Computed values

crystal; system; theory; remark; transition level above valence band of monoclinic HfO2 (+3/+1) [eV]
H-decorated V_O near the interface between the (001) face of monoclinic HfO2 and amorphous SiO2; 2.5 Å into the monoclinic HfO2 from interface 1; TASK; "one site in one model; the passivant doesn't stay bonded at the defect; a nearby site is lower; a lower state of another sort isn't counted; its depth differs with its charge; the same calculation in HSE06 missed its lab check"; 2.26